1. WNi2 [P6/mmm]: DFT-PBEsol density of states within about 0.2 eV of the Fermi energy 0.764 states/eV per atom, mean magnitude of the group velocity on the Fermi surface 4.343 10⁵ m/s, Voigt–Reuss–Hill shear modulus 111.7 GPa, E_Hill 295.9 GPa, stiffness matrix element C11 466.6 GPa, stiffness matrix element C12 223.7 GPa
2. trigonal N3YZr2 [P-3m1]: r2SCAN+SOC density of states within about 0.2 eV of the Fermi energy 0.261 states/eV per atom